DFT results

Compound; System; Method; Zero-point correction to E_a from the adsorbed state [eV]; Zero-point vibrational energy (ZPVE) correction to the TS energy, relative to the separated reactants [eV]; Zero-point correction to E_ads before reaction [eV]; Zero-point energy correction to the reaction energy from the separated reactants to the product [eV]
hydrogen-passivated germanium (110) surface outside the reaction site; reaction H2Se(g) → SeH* + H* (dissociative adsorption) at two bonded surface atoms (bare Ge and bare Ge), lateral cell area of 1.36 nm²; r²SCAN+rVV10; -0.08; -0.01; 0.06; 0.06